Calculated properties

Crystal & Case & Method & Remark & Ga-Cl distance at the transition state (a bond that the reaction forms) [Å] & As-H distance at the transition state (a bond that the reaction forms) [Å] & Scissile Cl–H bond length in the transition structure [Å] & Scissile As–Ga bond length in the transition structure [Å] & Scissile As–In bond length in the transition structure [Å] & Lower bound for the imaginary wavenumber at the transition state [cm-1] \\
\hline
clean In$_{0.5}$Ga$_{0.5}$As(110) surface & etch step *Ga + *AsH2 + HCl(g) → *Ga-Cl + AsH3(g) (HCl turning AsH2 into AsH3, with its Cl going to Ga; once the site has reacted with 2 HCl), 1.46 nm² supercell & r2SCAN+rVV10 & the alloy is an ordered stand-in & 2.38 & 1.71 & 1.69 & 3.07 & 2.82 & 226 \\